DFT results

| Crystal | System | Method | Remark | ⟨ε_∞⟩ |
|---|---|---|---|---|
| ZrO2:(V,N) in the polar Pca2₁ phase, 12.5% cation-site V and 6.25% anion-site N | 0 GPa, Zr28V4O60N4 quasirandom supercell, single configuration | DFT-r2SCAN | not checked against measurements; the polar phase is strongly distorted; a more distorted form of the stress-free polar phase is lower | 5.36 |
| monoclinic (P21/c) HfO2 with Al on 12.5% of the cation sites and compensating vacancies on 3.12% of the O sites, with the dopants clustered on neighbouring sites | stress-free, Hf28Al4O62 cell | DFT-HSE06 | not checked against measurements | 4.10 |
| La,F-codoped t-ZrO2 (P42/nmc) with 12.5% La on the cation sublattice and 6.25% F on the anion sublattice | 0 GPa, Zr28La4O60F4 quasirandom supercell, single configuration | DFT-HSE06 | not checked against measurements; the tetragonal cell is distorted, and is tetragonal only on average | 4.52 |
| polar orthorhombic (Pca21) Hf0.5Zr0.5O2 with Gd on 12.5% of the cation sites, Ge on 6.25% of the cation sites and compensating vacancies on 3.12% of the O sites | stress-free, one quasi-random Hf13Zr13Gd4Ge2O62 cell | DFT-PBEsol | not checked against measurements | 5.13 |
| Cd-doped polar orthorhombic ZrO2 (Pca2₁) with Cd on 3.12% of cation sites and charge-compensating vacancies on 1.56% of O sites | 0 GPa, Zr31CdO63 quasirandom supercell, single configuration | DFT-PBEsol | not checked against measurements | 5.49 |
| monoclinic (P21/c) ZrO2 | stress-free | DFT-PBEsol | not checked against measurements | 5.31 |
| tetragonal (P42/nmc) HfO2 with uncompensated vacancies on 1.56% of the O sites | stress-free, Hf32O63 cell | DFT-PBEsol | not checked against measurements | 5.36 |
| Ga-Ta co-doped m-Hf0.5Zr0.5O2 (P21/c), 3.12 cat% Ga and 3.12 cat% Ta | 0 GPa, Hf15Zr15GaTaO64 quasirandom supercell, single configuration | DFT-r2SCAN | not checked against measurements | 4.72 |
| monoclinic (P21/c) Hf0.5Zr0.5O2 with Se on 3.12% of the anion sites | stress-free, one quasi-random Hf16Zr16O62Se2 cell | r2SCAN+rVV10 | not checked against measurements | 5.08 |
| monoclinic P21/c Hf0.5Zr0.5O2 with 12.5% cation-site Tb doping and 3.12% of O sites vacant for charge compensation | 0 GPa, Hf14Zr14Tb4O62 quasirandom supercell, single configuration | DFT-PBEsol | not checked against measurements | 4.98 |
| polar orthorhombic (Pca21) HfO2 with Zr on 75% of the cation sites, with the dopants filling adjacent cation planes in turn, normal to the polar phase's b axis | stress-free, Zr24Hf8O64 cell | DFT (LDA) | not checked against measurements | 5.42 |
| tetragonal P42/nmc Hf0.5Zr0.5O2 with Be substituting 3.12% of the cation sites and charge-compensating vacancies on 1.56% of the O sites | in-plane lattice fixed to the polar phase's (111) plane at 0% biaxial strain, most stable orientation of this phase, one Zr16Hf15BeO63 special quasirandom structure | r2SCAN+rVV10 | not checked against measurements; the tetragonal cell is distorted, and is tetragonal only on average | 4.84 |
| (Sr, W)-codoped t-ZrO2 (P42/nmc) with dopants on 3.12% and 3.12% of cation sites, respectively | 0 GPa, Zr30SrWO64 quasirandom supercell, single configuration | DFT-PBEsol | not checked against measurements | 5.55 |
| tin-doped tetragonal-phase ZrO2 (P42/nmc), doping level 18.8% of cation sites | 0 GPa, Zr26Sn6O64 quasirandom supercell, single configuration | DFT-HSE06 | not checked against measurements; the tetragonal cell is distorted, and is tetragonal only on average | 4.59 |
| polar orthorhombic ZrO2 (space group 29) with a cation-site Ti fraction of 9.38% | 0 GPa, Zr29Ti3O64 quasirandom supercell, single configuration | DFT-r2SCAN | not checked against measurements | 5.15 |
| tetragonal Hf0.25Zr0.75O2 in P42/nmc with non-compensating O vacancies at 6.25% of the O sites | 0 GPa, Zr24Hf8O60 quasirandom supercell, single configuration | DFT-PBEsol | not checked against measurements | 6.69 |
| tetragonal P42/nmc HfO2 with Ca substituting 3.12% of the cation sites and charge-compensating vacancies on 1.56% of the O sites | in-plane lattice fixed to the polar phase's (001) plane at 0% biaxial strain, most stable orientation of this phase, one Hf31CaO63 special quasirandom structure | DFT (LDA) | not checked against measurements | 5.12 |
| tetragonal P42/nmc HfO2 with Lu substituting 12.5% of the cation sites and charge-compensating vacancies on 3.12% of the O sites | 0 GPa, Hf28Lu4O62 quasirandom supercell, single configuration | r2SCAN+rVV10 | not checked against measurements; the tetragonal cell is distorted, and is tetragonal only on average | 4.67 |
| monoclinic (P21/c) HfO2 with Gd on 6.25% of cation sites and F on 3.12% of anion sites | 0 GPa, Hf30Gd2O62F2 quasirandom supercell, single configuration | DFT-r2SCAN | not checked against measurements | 4.46 |
| polar orthorhombic (Pca21) ZrO2 with Dy on 6.25% of the cation sites and compensating vacancies on 1.56% of the O sites | stress-free, one quasi-random Zr30Dy2O63 cell | DFT-r2SCAN | not checked against measurements | 4.96 |
| Pca2_1 HfO2:(Gd,Ti) with 6.25% Gd and 3.12% Ti on the cation sublattice and 1.56% charge-compensating V_O on the O sublattice | 0 GPa, Hf29Gd2TiO63 quasirandom supercell, single configuration | DFT-PBEsol | not checked against measurements | 5.14 |
| monoclinic (P21/c) Hf0.5Zr0.5O2 with Al on 6.25% of the cation sites and Ta on 6.25% of the cation sites | stress-free, one quasi-random Hf14Zr14Al2Ta2O64 cell | DFT-PBEsol | not checked against measurements | 5.11 |
| titanium-doped tetragonal-phase Hf0.5Zr0.5O2 (P42/nmc), doping level 6.25% of cation sites | in-plane lattice fixed to the polar phase's (001) plane at 0% biaxial strain, most stable orientation of this phase, one Hf15Zr15Ti2O64 special quasirandom structure | r2SCAN+rVV10 | not checked against measurements; the tetragonal cell is distorted, and is tetragonal only on average | 4.97 |
| monoclinic (P21/c) HfO2 with Y on 6.25% of cation sites and F on 3.12% of anion sites | 0 GPa, Hf30Y2O62F2 quasirandom supercell, single configuration | DFT-PBEsol | not checked against measurements | 4.84 |
| monoclinic P21/c HfO2 with 3.12% cation-site Pb doping and 1.56% of O sites vacant for charge compensation | 0 GPa, Hf31PbO63 quasirandom supercell, single configuration | r2SCAN+rVV10 | not checked against measurements | 4.67 |
| Si-doped m-HfO2 (P21/c), 3.12 cat% Si | 0 GPa, Hf31SiO64 quasirandom supercell, single configuration | r2SCAN+rVV10 | not checked against measurements | 4.54 |
| monoclinic P21/c HfO2 with 12.5% cation-site Dy doping and 3.12% of O sites vacant for charge compensation | 0 GPa, Hf28Dy4O62 quasirandom supercell, single configuration | DFT-r2SCAN | not checked against measurements | 4.44 |
| tetragonal P42/nmc ZrO2 with Ga substituting 6.25% of the cation sites and charge-compensating vacancies on 1.56% of the O sites | in-plane lattice fixed to the polar phase's (001) plane at +1% biaxial strain, most stable orientation of this phase, one Zr30Ga2O63 special quasirandom structure | DFT-r2SCAN | not checked against measurements; the tetragonal cell is distorted, and is tetragonal only on average | 4.74 |
| tetragonal P42/nmc HfO2 with Sm substituting 18.8% of the cation sites and charge-compensating vacancies on 4.69% of the O sites | 0 GPa, Hf26Sm6O61 quasirandom supercell, single configuration | DFT-PBEsol | not checked against measurements; the tetragonal cell is distorted, and is tetragonal only on average; the cell is held, and may deform if free; nearer to cubic than to tetragonal | 5.03 |
| HfO2 (polar orthorhombic, No. 29) doped with Ga and Ta on 12.5% and 12.5% of the cation sites respectively | 0 GPa, Hf24Ga4Ta4O64 quasirandom supercell, single configuration | DFT-r2SCAN | not checked against measurements; the polar phase is strongly distorted | 4.70 |
| tetragonal P42/nmc HfO2 with Sc substituting 6.25% of the cation sites and charge-compensating vacancies on 1.56% of the O sites | in-plane lattice fixed to the polar phase's (001) plane at -2% biaxial strain, most stable orientation of this phase, one Hf30Sc2O63 special quasirandom structure | DFT-PBEsol | not checked against measurements | 5.19 |
| Pca21-phase HfO2 with Si on 6.25% of cation sites, the Si dopants taking adjacent cation planes normal to the polar phase's c axis in succession | no external stress, supercell composition Hf30Si2O64 | DFT (LDA) | not checked against measurements | 5.03 |